Computed values

a wurtzite-phase Zn₀.₆₇Mg₀.₃₃O (0001) layer between two grounded Al-terminated RhAl (001) contacts (8 cation planes thick, ordered alloy with zigzag chains of the rarer cation, CsCl-type RhAl strained to fit the film, single domain, planes counted from the interface that the polarization points away from) was studied in r2SCAN+rVV10 (remark: not checked against measurements; the electrode is strained by up to 5.8%; an interface reacted), where its layer-averaged cation Bader charge (cation layer 7) equals 1.29 e and its layer-averaged cation Bader charge (cation layer 8) equals 0.86 e.
Gold at the yttrium position in YAG (YAG) was studied in r2SCAN with HSE06 band edges (remark: spin-orbit coupling matters here, and is left out; less sure for a partly filled d or f shell; the host's gap may be too narrow), where its (0/-) CTL above the VBM equals 2.62 eV, its (0/-) CTL below the CBM equals 3.63 eV, its (-/2-) CTL above the VBM equals 3.78 eV and its (-/2-) CTL below the CBM equals 2.48 eV.
Be on B's site next to C on N's site in h-BN (P63/mmc) (at the measured lattice, charge +1, spin 1/2, about Cs symmetry, nucleus: B with 2 N at 1.43 to 1.44 Å and 1 C at 1.53 Å, 2.94 Å from the atom with the most spin, mean of 2 alike) was studied in r2SCAN on HSE06 geometries, where its ¹¹B nuclear quadrupole coupling eQV_zz/h equals 4.02 MHz and its Voronoi spin population of the atom equals 0.002 electrons.
An N atom (in NH4, which has no bond to the surface; bonded to 4 H; donating 5 H bonds to O) of reacted NH3 (turned into NH4 (with H from the slab, with no bond to the surface)) on hydroxylated (0001)-oriented α-Al₂O₃ slab with 5.1 singly coordinated and 5.1 bridging OH groups per nm² (coverage 0.73 × 10¹⁴ cm⁻²) was studied in PBEsol ΔSCF on r2SCAN+rVV10 geometries (remark: not checked against measurements; other products may be lower), where its N 1s chemical shift referenced to the nitrogen atom bonded to 3 H in the free NH₃ molecule equals 1.25 eV.